Computed values

HSE12s run on Sc4Ir2Rh (0001) (R-3m), 21.9 Å slab finished: work function = 2.87 eV
PBEsol run on chromium monoboride (100) (Cmcm), 7.2 Å slab (remark: doubtful: the cells may be in different spin or electronic states, so their differences needn't come from the stated change) finished: work function = 4.60 eV [measured: CrB (Cmcm): work function = 3.03 eV (298 K)]
r2SCAN run on LaNi3Si2 (10-10) (P6_3/mmc), 3.4 Å slab finished: work function = 4.20 eV
r2SCAN run on CmAs, film, in (001) orientation,, t ≈ 12 Å, Y replacing the outermost Cm atoms finished: work function = 4.02 eV